First-principles data

| compound | space group | functional | density [g/cm³] | mean distance to the nearest neighbour [Å] | lattice constant a [Å] | lattice constant b [Å] | lattice constant c [Å] |
|---|---|---|---|---|---|---|---|
| SrCaSnGeSe4 | P1 | HSE | 4.675 | 2.814 | 8.630 | 8.652 | 11.29 |